Calculated properties

| crystal | space group | system | functional | remark | highest zone-center phonon frequency [cm⁻¹] |
|---|---|---|---|---|---|
| Cr2CP2 | C2/m, #12 | in the unit cell of V2CP2 | rVV10 | without LO-TO splitting | 596 |